Calculated properties

formula; space group; theory; result
Sc6PTe3Se2; C2/m; r²SCAN; "average Bader volume per Sc atom 11.9 Å3; average Bader volume per P atom 29.0 Å3; average Bader volume per Te atom 36.9 Å3; average Bader volume per Se atom 30.2 Å3"
TbCoSi; Pnma; r²SCAN; atomic volume 17 Å³/atom
NiY3Si3; Imm2; r²SCAN; "average Y Bader charge 1.60 e; average Ni Bader charge -1.09 e; average Si Bader charge -1.24 e"
AuSnGeAs; R3m; HSE; computed bandgap energy 0.0 eV